First-principles data

LAK on r2SCAN geometries predicts that an O atom (bonded to 1 In, 1 Ga and 1 Zn; 3.54 Å from the defect) at an O vacancy (charge 0; the missing O was bonded to 3 In and 1 Zn; nearest metals Zn at 1.7 Å, In at 1.8 Å, In at 2.2 Å, In at 2.6 Å and Zn at 3.5 Å) in a-InGaZnO (In:Ga:Zn = 2:1:1) (remark: such values missed their lab check; a learned potential made the glass) has a quadrupole coupling C_Q of ¹⁷O of 5.00 MHz.

r2SCAN meta-GGA gives an O atom (bonded to 3 In and 1 Ga at 1.98 to 2.18 Å) in a-InGaO (In:Ga = 3:1) (quenched structure 2, no defects) (remark: such values missed their lab check; a learned potential made the glass) a quadrupole coupling C_Q of ¹⁷O of 1.40 MHz and a field-gradient asymmetry η of 0.47.

LAK on r2SCAN geometries gives an O atom (bonded to 2 In and 1 Zn; 3.05 Å from the defect) at an O vacancy holding two H (charge +2; as one H on metal and a hydroxyl; the missing O was bonded to 3 Zn; nearest metals Zn at 1.8 Å, Zn at 2.2 Å, Zn at 2.5 Å, Zn at 3.2 Å and In at 3.7 Å) in amorphous InGaZnO4 (cooled at 270 K/ps) (remark: such values missed their lab check; a learned potential made the glass) a quadrupole coupling C_Q of ¹⁷O of 3.68 MHz.

LAK on r2SCAN geometries predicts that an O atom (bonded to 1 In, 1 Ga and 2 Zn; 3.55 Å from the defect) at interstitial H (charge +1; as a hydroxyl; nearest metals Ga at 2.4 Å, In at 2.6 Å, In at 2.6 Å, Zn at 2.7 Å and Zn at 2.9 Å) in a-InGaZnO (In:Ga:Zn = 1:3:6) (remark: such values missed their lab check; a learned potential made the glass) has a quadrupole coupling C_Q of ¹⁷O of -2.46 MHz.

HSE06 on r2SCAN geometries predicts that an O atom (bonded to 3 In and 1 Zn at 2.12 to 2.23 Å) in amorphous In-Ga-Zn oxide (In:Ga:Zn = 4:2:3) (defect-free, quenched sample 1) (remark: such values missed their lab check; a learned potential made the glass; the sign means little, as η is near 1) has a quadrupole coupling C_Q of ¹⁷O of -2.16 MHz.

r2SCAN meta-GGA gives an O atom (bonded to 3 Ga at 1.86 to 1.95 Å) in amorphous Ga2O3 (quenched structure 3, no defects) (remark: such values missed their lab check; a learned potential made the glass) a quadrupole coupling C_Q of ¹⁷O of 4.96 MHz and a field-gradient asymmetry η of 0.43.